DFT results

crystal & case & method & remark & binding energy against the free atom (positive if bound) [eV] \\
\hline
a single Ru adatom on bare α-Al2O3(0001) & unreacted with the surface & r²SCAN+rVV10 & this method missed its lab check & 1.84 \\